First-principles data

When hexagonal Ni3C [P6322, no. 182] is calculated with GGA-PBEsol (remark: doubtful), the reflectance R at λ = 589 nm is 46.08 %, the refractive index at 589 nm is 2.760, the extinction coefficient κ (λ = 589 nm) is 2.517, the refractive index at 193 nm is 1.309 and the extinction coefficient κ (λ = 193 nm) is 1.619.
When trigonal VHfSe4 [P-3m1, no. 164] is calculated with LDA (remark: doubtful: it includes the strain energy of another functional's geometry), the formation energy is -0.90 eV atom⁻¹.
We ran rSCAN on monoclinic WMoBa2O8 [P2/c, no. 13] (2 + 2 superlattice) (remark: doubtful) and found that its hole effective mass (harmonic mean over directions) is 3.161 m_e.
When a 2D form of Ga2TeSe (two layers, turned 180°, Se over Ga) is calculated with r²SCAN+D3(BJ), the a is 3.917 angstrom, the mean nearest-neighbour distance is 2.496 angstrom, the height difference Δz between the highest and lowest atoms is 13.12 angstrom and the interlayer separation d (center to center) is 8.278 angstrom.
When tetragonal Fe4Mn2SiGe [P4/mmm, no. 123] (1 + 1 superlattice) is calculated with GGA-PBEsol, the net magnetic moment μ is 1.43 μ_B/atom.
When tetragonal NiPt4Fe3 [I4/mmm, no. 139] is calculated with HSE (remark: doubtful: it includes the strain energy of another functional's geometry), the formation energy is -0.49 eV atom⁻¹.
We ran GGA-PBEsol on orthorhombic V2ZrC [Cmcm, no. 63] and found that its theoretical band gap is 0.00 eV.
When monoclinic Cd3Mg3Se2Te4 [Cm, no. 8] is calculated with r²SCAN0, the theoretical band gap is 2.94 eV.
When a sheet of InSb2Se (two layers, turned 180°, Sb over Se) is calculated with r²SCAN+D4 (remark: doubtful), the bilayer E_bind per unit area is 0.259 J/m².
We ran r²SCAN on rhombohedral Al3Ni2CoPtRu [R3m, no. 160] (2 + 2 superlattice) (remark: doubtful: it includes the strain energy of another functional's geometry) and found that its formation energy is -0.58 eV atom⁻¹.
We ran r²SCAN+SOC on rhombohedral PtIr3Eu2 [R-3m, no. 166] and found that its D(E) averaged from about 0.4 eV below to about 0.4 eV above E_F is 1.925 states/eV per atom, its maximum atom-resolved spin moment is 6.393 Bohr magnetons and its maximum absolute local orbital moment is 0.457 Bohr magnetons.
We ran r²SCAN+D3(BJ) on orthorhombic MoAs2 [Cmc21, no. 36] and found that its D(E) averaged from about 0.4 eV below to about 0.4 eV above E_F is 0.221 states/eV per atom.